Simulation summary

Formula; Symmetry; System; Method; Remark; E_surf [J m⁻²]; experiment
Cd2SiO4; Pbam; (010) surface, 4.9 Å film; r2SCAN; -; 1.49; -
NiCoSi₂; No. 31; (100) slab, 7.8 Å film; PET-OMat-S (machine-learned potential); -; 1.91; -
vanadium dioxide(R); -; (100) slab, 11.3 Å film; PBEsol; -; 0.72; -
WVSi₄; No. 65; (010) slab, 11.7 Å film; optB88-vdW; doubtful: it includes the strain energy of another functional's geometry; 2.26; -
CoNiGeSi; P21/m; (010) surface, 9.7 Å film; PBE; doubtful: it includes the strain energy of another functional's geometry; 1.93; -
rutile titania; -; (100) slab, 4.6 Å film; PBE; doubtful: it includes the strain energy of another functional's geometry; 0.59; TiO2 (rutile, P42/mnm): mean surface energy = 2.2 J/m² (calorimetry)
GeSiO₄; No. 20; (110) slab, 15.0 Å film; SevenNet-0+D3(BJ) (machine-learned potential); -; 1.17; -
Ti₄ZrHfN₆; No. 12; (100) slab, 13.8 Å film; PBEsol; -; 2.99; -
wurtzite aluminum nitride; -; (101̄0) slab, 5.4 Å film; SevenNet-0+D3(BJ) (machine-learned potential); -; 2.39; -
Mo₂WTa₂; No. 69; (010) slab, 6.9 Å film; PBEsol; -; 3.08; -
V₄TiSi₃; No. 140; (101) slab, 10.6 Å film; PET-OMAD-S (machine-learned potential); -; 2.32; -
Mo₅W₂; No. 12; (100) slab, 14.0 Å film; LDA; doubtful: it includes the strain energy of another functional's geometry; 3.92; -
Mo₄W; No. 69; (010) slab, 4.4 Å film; PBEsol; -; 3.07; -
NbTaC₂; No. 123; (110) slab, 8.9 Å film; PW91; doubtful: it includes the strain energy of another functional's geometry; 1.60; -
Ti₂ZrN₂O; No. 107; (110) slab, 6.6 Å film; PBEsol; -; 1.28; -
B2 AuMg; Pm-3m; (110) surface, 4.6 Å film; PBEsol; -; 0.97; -
NiAs-type CrTe; P63/mmc; (10-10) surface, 10.7 Å film; MACE-MPA-0 (machine-learned potential); -; 0.47; -
LaNi2P2; I4/mmm; (100) surface, 8.0 Å film; LDA; -; 1.56; -
Al₄CuIr; No. 166; (112̄0) slab, 8.3 Å film; PBE; -; 1.36; -
CsLaNF; R3m; (11-20) surface, 7.7 Å film; PBE; -; 0.46; -
ZnSnSb2; P-4m2; (001) surface, 14.1 Å film; PBE+D3(BJ); doubtful: it includes the strain energy of another functional's geometry; 0.46; -
delta′-dititanium nitride; -; (001) slab, 6.6 Å film; r2SCAN; doubtful: it includes the strain energy of another functional's geometry; 2.00; -
MgZr3; Pm-3m; (111) surface, 5.1 Å film; PBE; doubtful: it includes the strain energy of another functional's geometry; 1.45; -
GaAl4Sb5; Imm2; (010) surface, 10.9 Å film; MACE-MPA-0+D3(BJ) (machine-learned potential); -; 0.75; -
chalcopyrite silver indium diselenide; No. 122; (110) slab, 8.6 Å film; PBEsol+D3(BJ)-ATM; -; 0.54; -
RuNiCo; No. 44; (010) slab, 3.5 Å film; LDA; doubtful: it includes the strain energy of another functional's geometry; 3.50; -
Bi₂GaIn; No. 137; (001) slab, 14.8 Å film; PW91; doubtful: it includes the strain energy of another functional's geometry; 0.20; -
alpha-Pd₃Nb; -; (100) slab, 3.9 Å film; PET-OMAD-S (machine-learned potential); -; 2.11; -
MgCdZnO3; P3m1; (11-20) surface, 9.4 Å film; PBE; -; 1.24; -
CdBaPF; No. 129; (100) slab, 13.1 Å film; PBE; -; 0.59; -
gamma-triphosphorus pentanitride; No. 44; (100) slab, 6.5 Å film; LAK; doubtful: it includes the strain energy of another functional's geometry; 3.80; -
hcp elemental silver; No. 194; (0001) slab, 12.0 Å film; r2SCAN; doubtful: it includes the strain energy of another functional's geometry; 0.93; Ag (Fm-3m): mean surface energy = 1.14 J/m²